Compound  Space group  Functional  Computed smallest direct band-gap energy Eg,dir [eV]  Computed E_gap with SO coupling [eV]
orthorhombic CsGaGeSe3  Cmcm, No. 63  HSE06  1.41  1.00